Relaxed structures from a DFT study of the reaction O-Si(OEt)3* + NH2 → O-Si(OEt)2(OCHMe)* + NH3 (hydrogen abstraction by a radical; following O-H* + Si(OEt)4 → O-Si(OEt)3* + EtOH; the grafted Si is bonded to one O of the surface) on α-cristobalite SiO2(101) with 4.9 single silanols per nm²

They can include metastable forms, forms that only their symmetry keeps from distorting, and reference structures, such as a clean host or a free molecule. Many lattices were held, and may come from another functional. Learned potentials proposed many of the starting structures, and made any amorphous part.

A slab (6 C, 30 H, 67 O and 33 Si atoms), relaxed in r2SCAN+rVV10 with the first 40 atoms held:
136
Lattice="12.8567 0 0 -2.0524 12.6918 0 0 0 27.5" pbc="T T F"
H 7.08 2.814 6
H 3.353 5.987 6
H -0.375 9.16 6
H 8.755 12.333 6
H 1.73 0.184 6.474
H 10.859 3.357 6.474
H 7.132 6.53 6.474
H 3.405 9.703 6.474
O 5.86 1.102 7.332
O 2.133 4.275 7.332
O 11.262 7.448 7.332
O 7.535 10.621 7.332
Si 6.589 2.542 7.355
Si 2.862 5.715 7.355
Si -0.866 8.888 7.355
Si 8.264 12.061 7.355
Si 2.254 0.294 7.843
O 9.266 0.518 7.774
Si 11.383 3.467 7.843
O 5.539 3.691 7.774
Si 7.656 6.64 7.843
O 1.812 6.864 7.774
Si 3.929 9.813 7.843
O 10.942 10.037 7.774
O 0 2.816 7.898
O 9.129 5.989 7.898
O 5.402 9.162 7.898
O 1.675 12.335 7.898
Si 5.232 0.017 8.345
O 2.383 1.84 8.29
Si 1.505 3.19 8.345
O 11.512 5.013 8.29
Si 10.634 6.363 8.345
O 7.785 8.186 8.29
Si 6.907 9.536 8.345
O 4.058 11.358 8.29
O 7.806 2.577 8.414
O 4.078 5.75 8.414
O 0.351 8.923 8.414
O 9.48 12.096 8.414
Si 10.773 11.238 8.846
Si 9.11 1.721 8.852
O 10.409 2.68 8.863
Si 5.378 4.89 8.853
O 6.679 5.848 8.866
Si 1.651 8.066 8.855
O 2.954 9.021 8.868
O -0.772 12.184 8.87
O 5.252 0.627 9.846
O 1.53 3.844 9.815
O 10.685 7.012 9.819
O 6.919 10.169 9.83
O 5.186 4.291 10.343
O 10.494 10.663 10.328
O 8.957 1.154 10.355
O 1.46 7.502 10.361
O 0.163 2.113 11.236
O 9.219 5.327 11.191
Si 10.007 6.74 11.25
Si 4.622 0.375 11.313
Si 0.893 3.561 11.262
O 5.476 8.517 11.267
Si 6.274 9.93 11.289
O 1.763 11.656 11.27
O -0.163 4.734 11.616
O 8.979 7.935 11.589
O 3.611 1.584 11.675
O 5.283 11.145 11.657
Si 11.04 10.82 11.839
Si 9.447 1.377 11.884
Si 5.683 4.505 11.871
Si 1.932 7.678 11.901
O -0.351 10.15 11.918
O 10.919 0.763 12.144
O 7.163 3.902 12.101
O 3.408 7.077 12.136
O 5.796 6.076 12.218
O 9.569 2.946 12.261
Si 8.703 4.303 12.343
O 2.018 9.236 12.338
Si 1.145 10.595 12.32
O -1.646 12.369 12.264
O 5.773 0.353 12.447
Si 12.479 1.088 12.38
O 2.072 3.624 12.36
O 11.158 6.742 12.388
Si 4.96 7.448 12.376
O 7.453 9.917 12.397
Si 8.76 9.043 12.75
O 8.383 0.627 12.826
Si 3.366 2.745 12.784
O 4.658 3.724 12.849
Si -0.385 5.869 12.75
O 0.889 6.864 12.838
O 10.037 10.037 12.841
Si 5.101 12.267 12.823
O -0.111 1.765 13.839
O 8.904 5.032 13.794
O 1.131 11.285 13.778
O 5.153 8.059 13.867
H 0.82 1.791 14.122
H 6.058 8.26 14.144
O 2.938 2.131 14.217
H 9.802 4.981 14.153
O -0.735 5.164 14.178
H 8.653 7.349 14.202
O 8.46 8.296 14.167
H -0.376 4.281 14.33
O 5.078 11.65 14.305
H 4.37 11.064 14.632
H 3.479 1.434 14.654
H -0.366 8.877 14.701
H 6.42 1.689 15.101
H 2.996 8.377 15.055
H -1.188 11.214 15.103
H 10.845 8.873 15.346
Si 1.67 11.338 15.298
O 4.259 0.175 15.495
O 2.966 10.382 15.536
C -0.973 9.119 15.58
H 5.156 2.674 15.867
C -0.861 10.584 15.938
C 5.879 1.871 16.033
C 2.91 8.998 15.951
O 0.484 10.933 16.313
H -0.644 8.491 16.412
H 1.941 8.813 16.424
H 5.002 8.97 16.431
C 5.199 0.61 16.505
H 3.876 12.504 16.667
H 6.597 2.206 16.786
H -1.487 10.823 16.802
C 4.047 8.729 16.902
H 4.06 7.672 17.179
H 4.644 0.778 17.435
H 3.942 9.327 17.811

A slab (6 C, 32 H, 1 N, 67 O and 33 Si atoms, net moment 1 μB), relaxed in r2SCAN+rVV10 with the first 40 atoms held:
139
Lattice="12.8567 0 0 -2.0524 12.6918 0 0 0 27.5" pbc="T T F"
H 7.08 2.814 6
H 3.353 5.987 6
H -0.375 9.16 6
H 8.755 12.333 6
H 1.73 0.184 6.474
H 10.859 3.357 6.474
H 7.132 6.53 6.474
H 3.405 9.703 6.474
O 5.86 1.102 7.332
O 2.133 4.275 7.332
O 11.262 7.448 7.332
O 7.535 10.621 7.332
Si 6.589 2.542 7.355
Si 2.862 5.715 7.355
Si -0.866 8.888 7.355
Si 8.264 12.061 7.355
Si 2.254 0.294 7.843
O 9.266 0.518 7.774
Si 11.383 3.467 7.843
O 5.539 3.691 7.774
Si 7.656 6.64 7.843
O 1.812 6.864 7.774
Si 3.929 9.813 7.843
O 10.942 10.037 7.774
O 0 2.816 7.898
O 9.129 5.989 7.898
O 5.402 9.162 7.898
O 1.675 12.335 7.898
Si 5.232 0.017 8.345
O 2.383 1.84 8.29
Si 1.505 3.19 8.345
O 11.512 5.013 8.29
Si 10.634 6.363 8.345
O 7.785 8.186 8.29
Si 6.907 9.536 8.345
O 4.058 11.358 8.29
O 7.806 2.577 8.414
O 4.078 5.75 8.414
O 0.351 8.923 8.414
O 9.48 12.096 8.414
Si 10.772 11.237 8.847
Si 9.11 1.721 8.852
O 10.409 2.68 8.864
Si 5.378 4.89 8.853
O 6.68 5.847 8.866
Si 1.651 8.065 8.855
O 2.954 9.021 8.867
O -0.773 12.185 8.87
O 5.255 0.633 9.843
O 1.535 3.838 9.817
O 10.682 7.011 9.82
O 6.914 10.173 9.829
O 5.188 4.293 10.343
O 10.491 10.661 10.328
O 8.957 1.152 10.355
O 1.462 7.497 10.359
O 0.152 2.11 11.233
O 9.219 5.325 11.192
O 1.768 11.647 11.246
Si 4.621 0.368 11.306
Si 0.89 3.553 11.26
Si 10.007 6.739 11.252
O 5.489 8.514 11.272
Si 6.277 9.932 11.291
O -0.163 4.729 11.608
O 8.983 7.933 11.597
O 3.605 1.573 11.675
O 5.28 11.139 11.667
Si 11.043 10.814 11.838
Si 9.44 1.372 11.887
Si 5.684 4.505 11.871
Si 1.936 7.674 11.898
O -0.347 10.149 11.906
O 7.163 3.9 12.103
O 3.414 7.076 12.135
O 10.912 0.759 12.152
O 5.798 6.073 12.224
O 9.567 2.942 12.26
Si 8.703 4.301 12.344
O 2.02 9.233 12.331
Si 1.15 10.593 12.306
O -1.648 12.366 12.262
O 5.767 0.349 12.445
Si 12.473 1.081 12.375
O 2.063 3.607 12.367
O 11.161 6.735 12.389
Si 4.965 7.448 12.38
O 7.464 9.93 12.39
Si -0.38 5.863 12.745
O 8.375 0.624 12.83
Si 3.368 2.739 12.779
O 4.655 3.72 12.843
O 0.895 6.856 12.835
Si 8.762 9.046 12.755
O 10.048 10.03 12.847
Si 5.092 12.265 12.83
O -0.104 1.759 13.837
O 8.909 5.026 13.796
O 1.149 11.301 13.751
O 5.155 8.06 13.871
H 0.832 1.765 14.1
H 9.81 4.98 14.148
O 2.955 2.122 14.22
O -0.721 5.142 14.169
H 8.666 7.372 14.234
H 6.059 8.255 14.154
O 8.434 8.308 14.169
H -0.401 4.238 14.278
O 5.062 11.655 14.315
H 3.496 1.405 14.639
H 4.358 11.068 14.643
H 2.928 8.381 14.944
H -1.137 11.546 15.059
Si 1.647 11.334 15.288
H 6.462 1.627 15.399
O 4.235 0.173 15.477
O 2.909 10.349 15.561
H 5.122 2.665 15.941
C 2.793 8.938 15.874
C -0.899 11.426 16.124
C 5.788 1.849 16.231
H 2.027 2.405 16.263
H 1.79 8.747 16.266
H 11.021 9.497 16.299
O 0.437 10.905 16.266
H 4.845 8.814 16.489
C 5.006 0.62 16.623
H -0.927 12.417 16.597
H 9.968 10.865 16.689
C 10.986 10.478 16.779
C 3.854 8.57 16.878
H 3.625 12.501 16.92
H 6.388 2.186 17.08
H 3.821 7.495 17.074
N 1.835 1.94 17.161
H 4.304 0.831 17.435
H 0.89 2.262 17.404
H 3.703 9.102 17.82
H -1.634 10.359 17.839

A slab (6 C, 32 H, 1 N, 67 O and 33 Si atoms, net moment 1 μB), relaxed in r2SCAN+rVV10 with the first 40 atoms held:
139
Lattice="12.8567 0 0 -2.0524 12.6918 0 0 0 27.5" pbc="T T F"
H 7.08 2.814 6
H 3.353 5.987 6
H -0.375 9.16 6
H 8.755 12.333 6
H 1.73 0.184 6.474
H 10.859 3.357 6.474
H 7.132 6.53 6.474
H 3.405 9.703 6.474
O 5.86 1.102 7.332
O 2.133 4.275 7.332
O 11.262 7.448 7.332
O 7.535 10.621 7.332
Si 6.589 2.542 7.355
Si 2.862 5.715 7.355
Si -0.866 8.888 7.355
Si 8.264 12.061 7.355
Si 2.254 0.294 7.843
O 9.266 0.518 7.774
Si 11.383 3.467 7.843
O 5.539 3.691 7.774
Si 7.656 6.64 7.843
O 1.812 6.864 7.774
Si 3.929 9.813 7.843
O 10.942 10.037 7.774
O 0 2.816 7.898
O 9.129 5.989 7.898
O 5.402 9.162 7.898
O 1.675 12.335 7.898
Si 5.232 0.017 8.345
O 2.383 1.84 8.29
Si 1.505 3.19 8.345
O 11.512 5.013 8.29
Si 10.634 6.363 8.345
O 7.785 8.186 8.29
Si 6.907 9.536 8.345
O 4.058 11.358 8.29
O 7.806 2.577 8.414
O 4.078 5.75 8.414
O 0.351 8.923 8.414
O 9.48 12.096 8.414
Si 10.773 11.238 8.848
Si 9.109 1.721 8.852
O 10.41 2.679 8.865
Si 5.378 4.891 8.853
O 6.68 5.848 8.866
Si 1.65 8.065 8.854
O 2.953 9.02 8.868
O -0.772 12.185 8.87
O 5.26 0.635 9.842
O 1.533 3.836 9.818
O 10.682 7.009 9.821
O 6.916 10.169 9.831
O 5.188 4.296 10.344
O 10.495 10.668 10.332
O 8.947 1.15 10.353
O 1.458 7.493 10.356
O 0.163 2.1 11.237
O 9.231 5.313 11.194
O 1.775 11.641 11.233
Si 4.624 0.365 11.303
Si 0.895 3.546 11.264
Si 10.013 6.73 11.256
O 5.496 8.501 11.271
Si 6.281 9.92 11.293
O -0.161 4.718 11.616
O 8.984 7.919 11.605
O 3.606 1.566 11.674
O 5.278 11.122 11.672
Si 11.045 10.814 11.843
Si 9.44 1.361 11.882
Si 5.69 4.5 11.872
Si 1.937 7.665 11.894
O -0.342 10.151 11.909
O 10.913 0.743 12.125
O 7.169 3.894 12.094
O 3.415 7.065 12.121
O 5.801 6.067 12.238
O 9.569 2.928 12.265
Si 8.709 4.29 12.344
O 2.025 9.225 12.324
Si 1.159 10.587 12.293
O -1.646 12.362 12.284
O 5.769 0.339 12.443
Si 12.468 1.077 12.377
O 2.072 3.605 12.365
O 11.169 6.728 12.39
Si 4.963 7.44 12.379
O 7.468 9.918 12.393
O 8.38 0.608 12.827
Si 3.373 2.733 12.779
O 4.664 3.71 12.841
Si -0.376 5.854 12.751
O 0.9 6.848 12.835
Si 8.767 9.035 12.76
O 10.051 10.022 12.845
Si 5.093 12.254 12.828
O 1.177 11.301 13.738
O -0.152 1.763 13.839
O 8.907 5.014 13.797
O 5.132 8.062 13.87
H 0.765 1.758 14.161
O 2.965 2.122 14.22
H 9.804 4.965 14.159
O -0.715 5.142 14.178
H 8.666 7.364 14.239
H 6.031 8.26 14.164
O 8.447 8.303 14.178
H -0.397 4.238 14.297
O 5.06 11.649 14.318
H 3.511 1.417 14.646
H 4.364 11.052 14.639
H -1.111 11.703 14.935
H 2.882 8.384 14.966
Si 1.65 11.349 15.276
H 6.529 1.547 15.419
O 4.245 0.174 15.489
O 2.873 10.344 15.609
H 5.2 2.635 15.882
C 2.739 8.93 15.901
C -0.912 11.38 15.956
C 5.839 1.816 16.222
O 0.376 10.96 16.22
H 2.083 2.381 16.314
H 1.729 8.742 16.277
H 4.783 8.772 16.533
C 5.014 0.625 16.638
H 10.801 9.689 16.603
H 9.924 11.224 16.565
H 1.448 0.96 16.795
C 10.891 10.771 16.79
C 3.785 8.545 16.913
H 3.6 12.491 16.965
N 1.835 1.839 17.136
H 6.423 2.173 17.074
H 3.731 7.472 17.111
H 4.302 0.883 17.426
H 1.077 2.329 17.599
H 3.634 9.081 17.853
H -1.754 10.898 17.857

A slab (6 C, 29 H, 67 O and 33 Si atoms, net moment 1 μB), relaxed in r2SCAN+rVV10 with the first 40 atoms held:
135
Lattice="12.8567 0 0 -2.0524 12.6918 0 0 0 27.5" pbc="T T F"
H 7.08 2.814 6
H 3.353 5.987 6
H -0.375 9.16 6
H 8.755 12.333 6
H 1.73 0.184 6.474
H 10.859 3.357 6.474
H 7.132 6.53 6.474
H 3.405 9.703 6.474
O 5.86 1.102 7.332
O 2.133 4.275 7.332
O 11.262 7.448 7.332
O 7.535 10.621 7.332
Si 6.589 2.542 7.355
Si 2.862 5.715 7.355
Si -0.866 8.888 7.355
Si 8.264 12.061 7.355
Si 2.254 0.294 7.843
O 9.266 0.518 7.774
Si 11.383 3.467 7.843
O 5.539 3.691 7.774
Si 7.656 6.64 7.843
O 1.812 6.864 7.774
Si 3.929 9.813 7.843
O 10.942 10.037 7.774
O 0 2.816 7.898
O 9.129 5.989 7.898
O 5.402 9.162 7.898
O 1.675 12.335 7.898
Si 5.232 0.017 8.345
O 2.383 1.84 8.29
Si 1.505 3.19 8.345
O 11.512 5.013 8.29
Si 10.634 6.363 8.345
O 7.785 8.186 8.29
Si 6.907 9.536 8.345
O 4.058 11.358 8.29
O 7.806 2.577 8.414
O 4.078 5.75 8.414
O 0.351 8.923 8.414
O 9.48 12.096 8.414
Si 9.109 1.72 8.854
O 10.409 2.678 8.865
Si 5.378 4.892 8.856
O 6.68 5.848 8.865
Si 1.651 8.065 8.852
O 2.953 9.022 8.866
Si 10.776 11.239 8.85
O -0.773 12.188 8.867
O 5.225 0.636 9.843
O 1.517 3.847 9.811
O 10.667 7.008 9.822
O 6.94 10.174 9.824
O 1.466 7.479 10.348
O 10.539 10.665 10.341
O 8.941 1.149 10.356
O 5.191 4.321 10.358
O 0.138 2.131 11.244
O 9.211 5.322 11.21
O 5.458 8.511 11.218
Si 4.597 0.409 11.317
Si 0.869 3.578 11.258
Si 9.988 6.742 11.254
Si 6.259 9.921 11.257
O 1.737 11.692 11.306
O -0.19 4.753 11.597
O 8.953 7.935 11.587
O 5.252 11.134 11.591
O 3.601 1.623 11.695
Si 9.426 1.36 11.89
Si 5.673 4.533 11.892
Si 1.928 7.678 11.887
Si 11.043 10.836 11.868
O -0.348 10.18 12.028
O 10.902 0.761 12.142
O 7.147 3.921 12.133
O 3.406 7.085 12.15
O 9.53 2.926 12.275
O 2.051 3.664 12.348
O 5.797 6.104 12.259
O 2.031 9.242 12.278
O -1.66 12.39 12.282
O 5.784 0.401 12.418
Si 12.458 1.105 12.39
Si 8.693 4.301 12.366
O 11.14 6.76 12.393
Si 4.953 7.474 12.364
O 7.41 9.918 12.394
Si 1.172 10.607 12.365
Si -0.4 5.883 12.74
Si 8.729 9.05 12.74
O 8.371 0.577 12.828
Si 3.339 2.79 12.799
O 0.876 6.876 12.821
O 10.002 10.044 12.825
Si 5.067 12.244 12.76
O 4.635 3.765 12.862
O -0.155 1.793 13.846
O 8.919 5.016 13.818
O 5.184 8.177 13.823
O 1.317 11.226 13.835
H 0.753 1.753 14.191
O 2.891 2.209 14.232
H 9.822 4.963 14.164
O -0.744 5.176 14.168
H 6.096 8.153 14.15
O 8.394 8.316 14.157
H 4.992 10.553 14.212
O 4.891 11.513 14.198
H -0.354 4.309 14.339
H 8.711 7.41 14.267
H 3.429 1.568 14.755
H 6.24 1.667 14.799
H 3.05 9.551 14.755
H -1.059 10.116 15.01
H 9.897 12.238 15.221
H 1.167 8.011 15.315
Si 1.279 11.592 15.408
H 2.739 7.231 15.544
O 4.089 0.326 15.629
C -1.276 10.97 15.648
C 2.779 9.358 15.798
H 9.503 10.615 15.825
O -0.265 11.885 15.842
C 5.979 1.793 15.853
H 5.336 2.672 15.943
C 2.082 8.024 15.913
C 10.21 11.442 15.915
O 1.932 10.411 16.285
H 3.89 12.378 16.307
C 5.295 0.561 16.392
H 6.898 1.982 16.412
H 3.696 9.378 16.395
H 10.13 11.861 16.924
H 1.82 7.809 16.951
H 5.008 0.692 17.44

A slab (6 C, 29 H, 67 O and 33 Si atoms, net moment 1 μB), relaxed in r2SCAN+rVV10 with the first 40 atoms held:
135
Lattice="12.8567 0 0 -2.0524 12.6918 0 0 0 27.5" pbc="T T F"
H 7.08 2.814 6
H 3.353 5.987 6
H -0.375 9.16 6
H 8.755 12.333 6
H 1.73 0.184 6.474
H 10.859 3.357 6.474
H 7.132 6.53 6.474
H 3.405 9.703 6.474
O 5.86 1.102 7.332
O 2.133 4.275 7.332
O 11.262 7.448 7.332
O 7.535 10.621 7.332
Si 6.589 2.542 7.355
Si 2.862 5.715 7.355
Si -0.866 8.888 7.355
Si 8.264 12.061 7.355
Si 2.254 0.294 7.843
O 9.266 0.518 7.774
Si 11.383 3.467 7.843
O 5.539 3.691 7.774
Si 7.656 6.64 7.843
O 1.812 6.864 7.774
Si 3.929 9.813 7.843
O 10.942 10.037 7.774
O 0 2.816 7.898
O 9.129 5.989 7.898
O 5.402 9.162 7.898
O 1.675 12.335 7.898
Si 5.232 0.017 8.345
O 2.383 1.84 8.29
Si 1.505 3.19 8.345
O 11.512 5.013 8.29
Si 10.634 6.363 8.345
O 7.785 8.186 8.29
Si 6.907 9.536 8.345
O 4.058 11.358 8.29
O 7.806 2.577 8.414
O 4.078 5.75 8.414
O 0.351 8.923 8.414
O 9.48 12.096 8.414
Si 9.109 1.72 8.855
O 10.408 2.678 8.865
Si 5.378 4.892 8.856
O 6.681 5.848 8.865
Si 1.65 8.064 8.851
O 2.953 9.021 8.867
Si 10.777 11.238 8.851
O -0.773 12.19 8.866
O 5.231 0.648 9.836
O 1.517 3.847 9.812
O 10.667 7.009 9.822
O 6.939 10.176 9.823
O 1.456 7.471 10.343
O 10.551 10.664 10.343
O 8.944 1.15 10.358
O 5.193 4.332 10.363
O 9.21 5.333 11.219
O 5.465 8.515 11.223
Si 4.599 0.42 11.307
O 0.121 2.151 11.251
Si 0.867 3.59 11.258
Si 9.991 6.753 11.257
Si 6.262 9.927 11.259
O 1.733 11.706 11.281
O -0.178 4.778 11.595
O 8.96 7.949 11.589
O 5.251 11.138 11.588
O 3.605 1.636 11.685
Si 9.422 1.365 11.894
Si 5.672 4.546 11.897
Si 1.929 7.683 11.875
Si 11.052 10.848 11.87
O -0.336 10.199 12.045
O 7.145 3.934 12.141
O 3.403 7.081 12.129
O 10.898 0.768 12.156
O 2.046 9.252 12.24
O 9.526 2.933 12.272
O 5.796 6.116 12.273
Si 1.193 10.618 12.349
O -1.656 12.406 12.269
O 5.782 0.402 12.409
Si 12.455 1.115 12.395
O 2.047 3.666 12.352
Si 8.693 4.309 12.372
O 11.144 6.773 12.394
Si 4.945 7.483 12.366
O 7.418 9.931 12.391
Si -0.394 5.902 12.743
Si 8.736 9.065 12.743
O 8.364 0.585 12.831
Si 3.34 2.797 12.795
O 0.88 6.9 12.83
O 10.01 10.059 12.829
Si 5.066 12.246 12.76
O 4.631 3.777 12.863
O 8.921 5.019 13.826
O 5.134 8.196 13.825
O 1.387 11.233 13.815
O -0.148 1.791 13.855
H 0.767 1.766 14.182
O 2.897 2.204 14.227
H 9.826 4.97 14.169
O -0.739 5.187 14.167
H 6.04 8.207 14.168
O 8.402 8.333 14.16
H 4.818 10.561 14.209
O 4.909 11.522 14.201
H -0.34 4.327 14.343
H 8.704 7.422 14.267
H 3.458 1.579 14.746
H 6.3 1.762 14.702
H -0.919 10.192 14.815
H 2.629 8.935 14.891
Si 1.452 11.606 15.385
H 10.06 12.213 15.374
O 4.2 0.366 15.596
C -1.103 10.912 15.61
C 6.037 1.911 15.752
H 5.362 2.768 15.817
H 9.68 10.534 15.808
C 2.301 9.097 15.925
O -0.09 11.802 15.889
H 1.279 8.709 16.025
C 10.391 11.346 15.97
O 2.303 10.508 16.202
C 5.407 0.671 16.336
H 6.951 2.153 16.301
H 4.028 12.508 16.272
H 3.265 7.338 16.675
H 4.244 8.81 16.793
C 3.232 8.409 16.89
H 10.341 11.651 17.02
H 5.123 0.825 17.382
H 2.897 8.553 17.919

A slab (6 C, 29 H, 67 O and 33 Si atoms, net moment 1 μB), relaxed in r2SCAN+rVV10 with the first 40 atoms held:
135
Lattice="12.8567 0 0 -2.0524 12.6918 0 0 0 27.5" pbc="T T F"
H 7.08 2.814 6
H 3.353 5.987 6
H -0.375 9.16 6
H 8.755 12.333 6
H 1.73 0.184 6.474
H 10.859 3.357 6.474
H 7.132 6.53 6.474
H 3.405 9.703 6.474
O 5.86 1.102 7.332
O 2.133 4.275 7.332
O 11.262 7.448 7.332
O 7.535 10.621 7.332
Si 6.589 2.542 7.355
Si 2.862 5.715 7.355
Si -0.866 8.888 7.355
Si 8.264 12.061 7.355
Si 2.254 0.294 7.843
O 9.266 0.518 7.774
Si 11.383 3.467 7.843
O 5.539 3.691 7.774
Si 7.656 6.64 7.843
O 1.812 6.864 7.774
Si 3.929 9.813 7.843
O 10.942 10.037 7.774
O 0 2.816 7.898
O 9.129 5.989 7.898
O 5.402 9.162 7.898
O 1.675 12.335 7.898
Si 5.232 0.017 8.345
O 2.383 1.84 8.29
Si 1.505 3.19 8.345
O 11.512 5.013 8.29
Si 10.634 6.363 8.345
O 7.785 8.186 8.29
Si 6.907 9.536 8.345
O 4.058 11.358 8.29
O 7.806 2.577 8.414
O 4.078 5.75 8.414
O 0.351 8.923 8.414
O 9.48 12.096 8.414
Si 10.773 11.238 8.849
Si 9.11 1.721 8.851
O 10.409 2.68 8.863
Si 5.377 4.89 8.854
O 6.679 5.847 8.865
Si 1.65 8.065 8.855
O 2.954 9.02 8.867
O -0.773 12.185 8.868
O 5.255 0.634 9.843
O 1.526 3.844 9.814
O 10.68 7.013 9.818
O 6.914 10.17 9.831
O 5.188 4.294 10.345
O 10.508 10.664 10.335
O 8.954 1.15 10.352
O 1.458 7.499 10.359
O 0.149 2.12 11.241
O 9.21 5.334 11.191
Si 10.001 6.746 11.25
O 1.761 11.654 11.244
Si 4.616 0.376 11.304
Si 0.885 3.564 11.261
O 5.479 8.516 11.271
Si 6.272 9.931 11.291
O -0.166 4.742 11.609
O 8.976 7.942 11.589
O 3.603 1.583 11.67
O 5.277 11.142 11.663
Si 9.441 1.378 11.881
Si 5.681 4.505 11.875
Si 1.931 7.676 11.899
O -0.346 10.162 11.946
Si 11.043 10.825 11.851
O 10.911 0.763 12.145
O 7.161 3.903 12.107
O 3.407 7.073 12.134
O 9.567 2.949 12.247
O 5.794 6.076 12.226
Si 8.701 4.305 12.342
O 2.025 9.236 12.327
Si 1.16 10.599 12.312
O -1.65 12.376 12.272
O 5.763 0.353 12.443
Si 12.469 1.092 12.384
O 2.066 3.625 12.357
O 11.154 6.747 12.387
Si 4.957 7.448 12.378
O 7.454 9.928 12.396
Si -0.389 5.874 12.747
O 8.371 0.636 12.824
Si 3.359 2.745 12.779
O 4.653 3.72 12.847
O 0.887 6.867 12.839
Si 8.758 9.048 12.753
O 10.038 10.037 12.846
Si 5.093 12.273 12.82
O -0.125 1.768 13.846
O 8.912 5.025 13.796
O 1.205 11.311 13.758
O 5.146 8.064 13.869
H 0.805 1.8 14.129
H 6.053 8.246 14.149
O 2.925 2.131 14.212
H 9.812 4.968 14.15
O -0.746 5.162 14.171
H 8.669 7.365 14.223
O 8.436 8.302 14.165
H -0.379 4.285 14.332
O 5.067 11.67 14.31
H 4.375 11.066 14.632
H 3.461 1.438 14.66
H 6.384 1.677 15.101
H 2.983 8.381 15.125
Si 1.682 11.339 15.295
H -1.054 11.995 15.293
O 4.216 0.186 15.536
O 2.956 10.389 15.6
H 10.99 9.362 15.801
H 5.136 2.685 15.863
C 5.853 1.879 16.034
C 2.932 9.003 16.022
C -0.868 11.242 16.056
O 0.447 10.858 16.239
H 5.044 9.009 16.393
C 10.969 10.253 16.448
H 9.97 10.685 16.37
C 5.167 0.632 16.534
H 1.989 8.812 16.541
H 3.839 12.523 16.704
H 6.581 2.22 16.774
C 4.12 8.759 16.916
H 4.162 7.705 17.2
H 4.62 0.819 17.463
H 11.126 9.909 17.476
H 4.055 9.363 17.824

A slab (6 C, 29 H, 67 O and 33 Si atoms, net moment 1 μB), relaxed in r2SCAN+rVV10 with the first 40 atoms held:
135
Lattice="12.8567 0 0 -2.0524 12.6918 0 0 0 27.5" pbc="T T F"
H 7.08 2.814 6
H 3.353 5.987 6
H -0.375 9.16 6
H 8.755 12.333 6
H 1.73 0.184 6.474
H 10.859 3.357 6.474
H 7.132 6.53 6.474
H 3.405 9.703 6.474
O 5.86 1.102 7.332
O 2.133 4.275 7.332
O 11.262 7.448 7.332
O 7.535 10.621 7.332
Si 6.589 2.542 7.355
Si 2.862 5.715 7.355
Si -0.866 8.888 7.355
Si 8.264 12.061 7.355
Si 2.254 0.294 7.843
O 9.266 0.518 7.774
Si 11.383 3.467 7.843
O 5.539 3.691 7.774
Si 7.656 6.64 7.843
O 1.812 6.864 7.774
Si 3.929 9.813 7.843
O 10.942 10.037 7.774
O 0 2.816 7.898
O 9.129 5.989 7.898
O 5.402 9.162 7.898
O 1.675 12.335 7.898
Si 5.232 0.017 8.345
O 2.383 1.84 8.29
Si 1.505 3.19 8.345
O 11.512 5.013 8.29
Si 10.634 6.363 8.345
O 7.785 8.186 8.29
Si 6.907 9.536 8.345
O 4.058 11.358 8.29
O 7.806 2.577 8.414
O 4.078 5.75 8.414
O 0.351 8.923 8.414
O 9.48 12.096 8.414
Si 10.773 11.238 8.847
Si 9.11 1.721 8.852
O 10.409 2.68 8.864
Si 5.377 4.89 8.854
O 6.68 5.847 8.867
Si 1.651 8.065 8.854
O 2.954 9.021 8.868
O -0.773 12.185 8.87
O 5.253 0.63 9.845
O 1.526 3.842 9.816
O 10.684 7.011 9.819
O 6.917 10.167 9.832
O 5.185 4.293 10.344
O 10.498 10.66 10.329
O 8.956 1.154 10.354
O 1.457 7.498 10.358
O 0.158 2.111 11.24
O 9.219 5.322 11.188
Si 10.004 6.737 11.248
Si 4.617 0.369 11.307
Si 0.889 3.557 11.263
O 5.478 8.509 11.267
Si 6.271 9.924 11.29
O 1.76 11.648 11.25
O -0.167 4.729 11.62
O 8.973 7.929 11.584
O 3.603 1.574 11.676
O 5.278 11.136 11.66
Si 11.039 10.816 11.843
Si 9.443 1.374 11.885
Si 5.681 4.501 11.874
Si 1.931 7.672 11.897
O -0.352 10.147 11.927
O 10.913 0.76 12.147
O 7.162 3.899 12.101
O 3.406 7.069 12.132
O 5.793 6.07 12.23
O 9.565 2.943 12.264
Si 8.701 4.301 12.342
O 2.019 9.231 12.332
Si 1.148 10.591 12.309
O -1.65 12.366 12.266
O 5.764 0.343 12.446
Si 12.474 1.084 12.383
O 2.07 3.62 12.359
O 11.154 6.74 12.388
Si 4.956 7.443 12.376
O 7.449 9.911 12.399
Si 8.758 9.035 12.748
O 8.374 0.625 12.823
Si 3.362 2.739 12.783
O 4.658 3.713 12.848
Si -0.389 5.868 12.751
O 0.887 6.861 12.836
O 10.033 10.03 12.84
Si 5.095 12.263 12.821
O -0.117 1.756 13.844
O 8.901 5.035 13.791
O 1.164 11.294 13.759
O 5.14 8.06 13.867
H 0.814 1.784 14.125
H 6.043 8.261 14.149
O 2.929 2.129 14.216
H 9.8 4.984 14.152
O -0.739 5.17 14.182
H 8.639 7.332 14.189
O 8.462 8.283 14.163
H -0.376 4.291 14.342
O 5.069 11.654 14.307
H 4.368 11.06 14.631
H 3.463 1.435 14.664
H -0.339 8.729 14.658
H 6.38 1.664 15.082
H 2.984 8.383 15.061
H 10.861 8.791 15.282
Si 1.659 11.336 15.291
O 4.21 0.173 15.541
C -0.957 9.026 15.525
H -1.505 11.223 15.497
O 2.947 10.385 15.562
C -0.819 10.458 15.848
H 5.141 2.667 15.867
C 5.86 1.859 16.023
C 2.899 8.995 15.963
O 0.424 10.91 16.254
H -0.64 8.396 16.364
H 1.932 8.801 16.438
H 4.992 8.976 16.438
C 5.181 0.609 16.524
H 3.854 12.497 16.676
H 6.597 2.195 16.757
C 4.039 8.725 16.909
H 4.059 7.666 17.176
H 4.649 0.791 17.464
H 3.934 9.313 17.824
